* ordered Cd0.25Hg0.25Zn0.5Te (space group Pm, #6): PET-OMat-S (machine-learned potential) B_0 37 GPa
* NaVF3 (space group Imma, #74): HSEsol magnetic moment per atom 0.60 μB/atom
* In2GeO (space group I-42d, #122): r²SCAN density 6.066 g/cm3, average nearest-neighbor distance ⟨d_NN⟩ 2.348 Å, unit cell dimension a 5.491 Å, lattice constant c 11.56 Å, mean bond length between the In site and its 2 nearest neighbours 2.262 Å
* NbP6O12 (space group R-3, #148), +2.4% (0001) biaxial strain: r2SCAN-L DOS within ~0.4 eV of E_F 0.289 states/eV per atom
* Ag2CaSiSSe3 (space group Cm): GGA-PBEsol electron band mass 0.17 mₑ
* C22H14N2 (space group P21/c, #14), external pressure of 1 GPa: rVV10 lowest optical phonon frequency at Γ (imaginary shown as negative) 44.32 1/cm
* C4H4Cl2HgN2O (space group P21/c, #14), external pressure of 1.5 GPa: HSE06+D3 maximum distance from C to its first-shell neighbors 1.367 Å, relative volume variation -9.291 %
* C3I3N3 (space group R-3c): r2SCAN50+SOC calculated minimum direct energy gap 6.144 eV
* Ba2BiTaO6 (space group R-3, #148), shear strain of +3.6% between the [1-100] and [0001] directions: HSE06 average nearest-neighbor distance ⟨d_NN⟩ 2.171 Å, smallest first-neighbour distance of barium 2.710 Å, maximum distance from Ba to its first-shell neighbors 2.789 Å
* YRh3B (space group Pm-3m, #221), in the unit cell of ScRh3B: HSE06 DOS within ~0.2 eV of E_F 0.491 states/eV per atom
* LaCu5 (space group F-43m): HSE06 DOS within ~0.2 eV of E_F 0.384 states/eV per atom
* FeSCl (space group C2/m): rev-vdW-DF2 cell volume per atom 17.4 Å³ per atom
* In6WO12 (space group R-3), +2.4% biaxial strain in the (10-10) plane: r²SCAN E_strain 10.19 meV atom⁻¹, mean biaxial stress (tension positive) 5.448 GPa
* VMo3SSe7 (space group Pm, #6): GFN1-xTB (tight binding) (remark: doubtful: it relaxed to a cell whose proportions differ from the given one's by over 8%) cell volume per atom 18.7 Å³ per atom
* ZrGe2 (space group P6222, #180): GGA-PBEsol second-order elastic constant C33 327.9 GPa, second-order elastic constant C44 70.62 GPa, ν_VRH 0.204, polycrystalline longitudinal sound velocity 5.768 km/s, v_t (polycrystal) 3.515 km/s, Debye characteristic temperature from elastic data 443.9 K
* CrTi2HfN4 (space group R3m): vdW-DF magnetic moment per atom 0.26 μB/atom